Calculated properties

Crystal  Symmetry  Case  Functional  Remark  Result
hexagonal Sc2C  P6_3mc  -  HSEsol  -  density of electronic states g(E) within roughly 0.2 eV on either side of the Fermi level 0.444 states/eV per atom
orthorhombic Ga5ZnMg2  Cmmm  -  r²SCAN  -  density of electronic states g(E) within roughly 0.2 eV on either side of the Fermi level 0.338 states/eV per atom
trigonal ordered GeS1.5Te0.5  P3m1  -  GGA-PBEsol  -  density of electronic states g(E) within roughly 0.2 eV on either side of the Fermi level 0.357 states/eV per atom
La3Ag  P4/mmm  on the lattice of La3Cu  HSE  -  density of electronic states g(E) within roughly 0.2 eV on either side of the Fermi level 1.141 states/eV per atom; ⟨v_F⟩ 3.217 10⁵ m/s
IrSnSe4  C2/m  +1.6% biaxial strain in the (100) plane, other dimensions held  optB86b-vdW  -  density of electronic states g(E) within roughly 0.2 eV on either side of the Fermi level 0.673 states/eV per atom
tetragonal ordered Ba0.5Ca1.5Zn  P4mm  using the BaSr3Zn2 cell parameters  HSE  doubtful  density of electronic states g(E) within roughly 0.2 eV on either side of the Fermi level 0.921 states/eV per atom
monoclinic Ru3WNbTa  Pm  -  r²SCAN  -  density of electronic states g(E) within roughly 0.2 eV on either side of the Fermi level 0.371 states/eV per atom; free-carrier plasma energy averaged over all directions 3.577 eV; direction-averaged resistivity scaling figure of merit (ρ_0λ) 20.16 10⁻¹⁶ Ω m²
beta-AuSe  -  -  r²SCAN-L  -  density of electronic states g(E) within roughly 0.2 eV on either side of the Fermi level 0.058 states/eV per atom
Hf3Se2  I4/mmm  -  rVV10  -  density of electronic states g(E) within roughly 0.2 eV on either side of the Fermi level 0.333 states/eV per atom; G_Hill 44.11 GPa; Young's modulus (Voigt–Reuss–Hill average) 107.4 GPa; elastic stiffness constant C11 177.9 GPa; elastic stiffness constant C12 89.85 GPa; elastic stiffness constant C13 26.81 GPa
hexagonal In3Ti4  P6/mmm  -  r²SCAN  -  density of electronic states g(E) within roughly 0.2 eV on either side of the Fermi level 0.496 states/eV per atom
orthorhombic PdNiVTi5  Pmm2  -  rMS-RPBEl  -  density of electronic states g(E) within roughly 0.2 eV on either side of the Fermi level 1.111 states/eV per atom
tetragonal HfScY  I4mm  -  GGA-PBEsol  -  density of electronic states g(E) within roughly 0.2 eV on either side of the Fermi level 1.530 states/eV per atom; ⟨v_F⟩ 2.268 10⁵ m/s; G_Hill 29.47 GPa; Young's modulus (Voigt–Reuss–Hill average) 75.92 GPa; elastic stiffness constant C11 113.9 GPa; elastic stiffness constant C12 14.73 GPa
LuMo5  P4/mmm  +1% uniaxial strain along [100]  TM  -  density of electronic states g(E) within roughly 0.2 eV on either side of the Fermi level 0.761 states/eV per atom; E_strain 1.569 meV per atom; uniaxial tensile stress (negative in compression) 2.929 GPa
cubic GaFeIrSc  F-43m  -  HSE  -  density of electronic states g(E) within roughly 0.2 eV on either side of the Fermi level 1.009 states/eV per atom; spin polarisation near the Fermi level -61.78 %; maximum local spin moment 3.073 μ_B
monoclinic HfSi4C3Ge2  Cm  -  HSE  -  density of electronic states g(E) within roughly 0.2 eV on either side of the Fermi level 0.156 states/eV per atom
orthorhombic V5Ta  Cmmm  -  HSE  -  density of electronic states g(E) within roughly 0.2 eV on either side of the Fermi level 1.179 states/eV per atom
orthorhombic Ni2LaSbC  Cmcm  -  GGA-PBEsol  -  density of electronic states g(E) within roughly 0.2 eV on either side of the Fermi level 0.756 states/eV per atom; G_Hill 49.49 GPa; Young's modulus (Voigt–Reuss–Hill average) 129.9 GPa; Poisson's ratio from the Hill-averaged bulk and shear moduli 0.312; polycrystalline longitudinal elastic wave velocity v_l 4.790 km/s; v_t (polycrystal) 2.504 km/s
tetragonal Ni3LaSi  P4mm  using the LaPd3Si cell parameters  DFT-LDA  -  density of electronic states g(E) within roughly 0.2 eV on either side of the Fermi level 0.872 states/eV per atom
tetragonal Mo2LaSi2C  P4/mmm  -  DFT-LDA  -  density of electronic states g(E) within roughly 0.2 eV on either side of the Fermi level 0.511 states/eV per atom
Cr2Rh  Fd-3m  -  HISS  -  density of electronic states g(E) within roughly 0.2 eV on either side of the Fermi level 0.390 states/eV per atom; G_Hill 152.9 GPa; Young's modulus (Voigt–Reuss–Hill average) 392.8 GPa; elastic stiffness constant C11 450.9 GPa; elastic stiffness constant C12 230.3 GPa; elastic stiffness constant C44 190.3 GPa
trigonal ZnPdSb2  P-3m1  -  r²SCAN  -  density of electronic states g(E) within roughly 0.2 eV on either side of the Fermi level 0.372 states/eV per atom; ⟨v_F⟩ 6.883 10⁵ m/s; free-carrier plasma energy averaged over all directions 5.646 eV; bare in-plane plasma frequency ω_p,ab 5.911 eV; c-axis Drude plasma frequency 5.074 eV; direction-averaged resistivity scaling figure of merit (ρ_0λ) 14.09 10⁻¹⁶ Ω m²
tetragonal CoHf5  P4/mmm  -  HISS  -  density of electronic states g(E) within roughly 0.2 eV on either side of the Fermi level 0.760 states/eV per atom; G_Hill 56.16 GPa; Young's modulus (Voigt–Reuss–Hill average) 146.2 GPa; elastic stiffness constant C11 190.7 GPa; elastic stiffness constant C12 90.26 GPa; elastic stiffness constant C13 97.74 GPa
cubic AlRh7  Fm-3m  -  SCAN  -  density of electronic states g(E) within roughly 0.2 eV on either side of the Fermi level 0.914 states/eV per atom
gamma'-MoC  P63/mmc  -  r²SCAN+SOC  -  density of electronic states g(E) within roughly 0.2 eV on either side of the Fermi level 0.332 states/eV per atom
SrAu2Sn  R-3m  -  GGA-PBEsol  -  density of electronic states g(E) within roughly 0.2 eV on either side of the Fermi level 0.403 states/eV per atom; ⟨v_F⟩ 8.121 10⁵ m/s; G_Hill 20.46 GPa; Young's modulus (Voigt–Reuss–Hill average) 54.19 GPa; elastic stiffness constant C11 103.2 GPa; elastic stiffness constant C12 50.95 GPa
tetragonal InZnPt2Sr  I-4m2  -  M06-SX  -  density of electronic states g(E) within roughly 0.2 eV on either side of the Fermi level 0.298 states/eV per atom
trigonal AuGeBi  P3m1  -  DFT-LDA  -  density of electronic states g(E) within roughly 0.2 eV on either side of the Fermi level 0.448 states/eV per atom; ⟨v_F⟩ 11.19 10⁵ m/s
hexagonal InTi4O2S  P-6m2  using the Ti4InN2S cell parameters  DFT-LDA  -  density of electronic states g(E) within roughly 0.2 eV on either side of the Fermi level 0.687 states/eV per atom
hexagonal GaZr4GeC2  P-6m2  using the Zr4GaSnC2 cell parameters  HSE03  -  density of electronic states g(E) within roughly 0.2 eV on either side of the Fermi level 0.310 states/eV per atom
Cr2Mn3Al  P4/mmm  at 5 GPa  GGA-PBEsol  -  density of electronic states g(E) within roughly 0.2 eV on either side of the Fermi level 0.686 states/eV per atom
trigonal ZrTi2S4Se2  P3m1  -  LDA (VWN)  -  density of electronic states g(E) within roughly 0.2 eV on either side of the Fermi level 0.212 states/eV per atom
orthorhombic Hf2ScN3  Immm  -  BEEF-vdW  -  density of electronic states g(E) within roughly 0.2 eV on either side of the Fermi level 0.258 states/eV per atom